With LAK, we obtain for Cu$_{2}$NiCo$_{2}$ (space group R3m, No. 160) (-1.5% biaxial strain in the (0001) plane) a density of states N(E) averaged over approximately E$_{F}$ ± 0.2 eV of 0.600 states/eV per atom, a spin polarization near E$_{F}$ of -56.43 % and a largest local magnetic moment (spin contribution) of 1.904 μ_B. With SCAN, we obtain for RuTiP (space group P$\bar{6}$2m, No. 189) (at 2 GPa) a density of states N(E) averaged over approximately E$_{F}$ ± 0.2 eV of 0.685 states/eV per atom. With DFT-PBE, we obtain for Hf2ZrTi2N5 (space group Imm2) (+1.6% biaxial strain in the (100) plane) a density of states N(E) averaged over approximately E$_{F}$ ± 0.2 eV of 0.412 states/eV per atom, an E$_{strain}$ of 9.021 meV atom⁻¹ and an average in-plane stress (tensile positive) of 8.105 GPa. Calculations on an isolated sheet of AlPd$_{5}$I$_{2}$ with DFT-PBEsol yield a density of states N(E) averaged over approximately E$_{F}$ ± 0.2 eV of 0.363 states/eV per atom. Calculations on RuCoPtSi6 (space group Imm2) (+1% biaxial strain in the (100) plane) with DFT-PBE yield a density of states N(E) averaged over approximately E$_{F}$ ± 0.2 eV of 0.392 states/eV per atom, an E$_{strain}$ of 1.659 meV atom⁻¹ and an average in-plane stress (tensile positive) of 1.694 GPa. Calculations on MnNbBaP$_{2}$ (space group I$\bar{4}$m2, No. 119) with DFT-PBEsol yield a density of states N(E) averaged over approximately E$_{F}$ ± 0.2 eV of 0.527 states/eV per atom, a spin polarization near E$_{F}$ of -25.11 % and a largest local magnetic moment (spin contribution) of 2.254 μ_B. Calculations on PbAg$_{2}$GeO$_{4}$ (space group P$\bar{3}$m1, No. 164) (at 6 GPa) with DFT-r2SCAN yield a density of states N(E) averaged over approximately E$_{F}$ ± 0.2 eV of 0.343 states/eV per atom. With DFT-PBE, we obtain for Mn3Co3Pt2 (space group P4mm) (+1% biaxial strain in the (001) plane) (remark: not the ground state; doubtful) a density of states N(E) averaged over approximately E$_{F}$ ± 0.2 eV of 0.888 states/eV per atom and an E$_{strain}$ of 1.066 meV atom⁻¹. Calculations on Ti2AlN (space group P63/mmc) (-1% biaxial strain in the (0001) plane) with BLYP yield a density of states N(E) averaged over approximately E$_{F}$ ± 0.2 eV of 0.468 states/eV per atom. With SCAN, we obtain for TaTiO$_{4}$ (space group Cmmm, No. 65) a density of states N(E) averaged over approximately E$_{F}$ ± 0.2 eV of 0.434 states/eV per atom, a spin polarization near E$_{F}$ of 71.00 % and a largest local magnetic moment (spin contribution) of 0.491 μ_B. Calculations on AlRuTaTi (space group Pmmm, No. 47) with DFT (LDA) yield a density of states N(E) averaged over approximately E$_{F}$ ± 0.2 eV of 0.867 states/eV per atom and a Fermi-surface average of v$_{F}$ of 3.865 10⁵ m/s. With BLYP, we obtain for MoP (space group P-6m2) a density of states N(E) averaged over approximately E$_{F}$ ± 0.2 eV of 0.455 states/eV per atom and a Fermi-surface average of v$_{F}$ of 5.423 10⁵ m/s.